Simulation summary

CCSD(T)//ωB97X-D3(BJ) gives gaseous ZnCl(NSi2H6) (name: chloro(disilylamido)zinc) (remark: not checked against measurements) a vertical ionization energy of 9.81 eV, an adiabatic ionization energy of 9.28 eV, an adiabatic electron affinity of 0.96 eV and an anion vertical detachment energy of 2.45 eV. PBE0-D3(BJ)//ωB97X-D3(BJ) gives gaseous GeOBr2 (name: dibromooxogermanium) a vertical ionization energy of 10.35 eV. r2SCAN-D4//ωB97X-D3(BJ) predicts that gaseous SiCl2(thf) (name: dichloro(tetrahydrofuran)silicon) (remark: not checked against measurements) has a vertical ionization energy of 8.08 eV, an adiabatic ionization energy of 7.12 eV, an adiabatic electron affinity (the anion is in loosely held pieces) of 0.85 eV and an anion vertical detachment energy (the anion is in loosely held pieces) of 1.81 eV. ωB97M-V//ωB97X-D3(BJ) gives gaseous TaCl(OMe) (name: chloro(methoxo)tantalum) (remark: not checked against measurements; a ground state's spin is unsure; spin-contaminated) a vertical ionization energy of 7.57 eV, an adiabatic ionization energy of 7.31 eV, a vertical electron affinity of 0.75 eV and an adiabatic electron affinity of 0.84 eV. r2SCAN-D4//ωB97X-D3(BJ) predicts that gaseous RuO3F2 (name: difluorotrioxoruthenium) (remark: not checked against measurements) has a vertical ionization energy of 12.77 eV, an adiabatic ionization energy (the cation is rearranged) of 10.94 eV, a vertical electron affinity of 4.21 eV, an adiabatic electron affinity of 4.54 eV and an anion vertical detachment energy of 4.62 eV. r2SCAN-D4//ωB97X-D3(BJ) predicts that gaseous BF2(OH) (name: difluoro(hydroxy)borane) (remark: not checked against measurements) has a vertical ionization energy of 13.52 eV and an adiabatic ionization energy of 12.66 eV. r2SCAN-D4//ωB97X-D3(BJ) gives gaseous HfFCl3 (name: trichlorofluorohafnium) (remark: not checked against measurements) a vertical ionization energy of 11.35 eV, an adiabatic ionization energy of 11.29 eV, a vertical electron affinity of 0.27 eV, an adiabatic electron affinity of 0.99 eV and an anion vertical detachment energy of 2.38 eV. B2GP-PLYP-D3(BJ)//ωB97X-D3(BJ) gives gaseous TeCl4 (name: tellurium tetrachloride) (remark: not checked against measurements) a vertical ionization energy of 10.37 eV, an adiabatic ionization energy of 9.97 eV, a vertical electron affinity of 1.74 eV and an anion vertical detachment energy of 4.43 eV. ωB97M-V//ωB97X-D3(BJ) predicts that gaseous SiMe2I2 (name: diiododimethylsilane) (remark: not checked against measurements) has a vertical ionization energy of 9.19 eV, an adiabatic ionization energy (the cation is rearranged) of 8.82 eV, an adiabatic electron affinity of 0.72 eV and an anion vertical detachment energy of 2.18 eV. PBE0-D3(BJ)//ωB97X-D3(BJ) predicts that gaseous GeHBr (name: bromogermylene) has a vertical ionization energy of 9.32 eV. CCSD(T)//ωB97X-D3(BJ) gives gaseous Ba(OH)2 (name: dihydroxobarium) (remark: not checked against measurements) a vertical ionization energy of 9.35 eV, an adiabatic ionization energy of 8.25 eV, a vertical electron affinity of 0.27 eV, an adiabatic electron affinity of 0.35 eV and an anion vertical detachment energy of 0.37 eV. ωB97M-V//ωB97X-D3(BJ) predicts that gaseous InH3(NMe3) (name: trihydrido(trimethylamine)indium) (remark: not checked against measurements) has a vertical ionization energy of 9.54 eV and an adiabatic ionization energy (the cation is in loosely held pieces) of 8.58 eV. CCSD(T)//ωB97X-D3(BJ) predicts that gaseous Y(SH)3 (name: tris(sulfanyl)yttrium) (remark: not checked against measurements) has a vertical ionization energy of 9.84 eV, an adiabatic ionization energy of 8.90 eV, a vertical electron affinity of 1.12 eV, an adiabatic electron affinity of 1.38 eV and an anion vertical detachment energy of 1.70 eV. B2GP-PLYP-D3(BJ)//ωB97X-D3(BJ) predicts that gaseous As(vinyl)3 (name: trivinylarsine) (remark: not checked against measurements) has a vertical ionization energy of 8.58 eV and an adiabatic ionization energy of 7.84 eV. ωB97M-V//ωB97X-D3(BJ) gives gaseous SiCl2(SMe2) (name: dichloro(dimethyl sulfide)silicon) (remark: not checked against measurements) a vertical ionization energy of 8.35 eV, an adiabatic ionization energy of 7.68 eV, an adiabatic electron affinity (the anion is in loosely held pieces) of 0.70 eV and an anion vertical detachment energy (the anion is in loosely held pieces) of 1.58 eV. CCSD(T)//ωB97X-D3(BJ) gives gaseous TeH(CF3) (name: hydrido(trifluoromethyl)tellurium) (remark: not checked against measurements) a vertical ionization energy of 9.41 eV, an adiabatic ionization energy of 9.24 eV, an adiabatic electron affinity of 0.64 eV and an anion vertical detachment energy of 1.74 eV.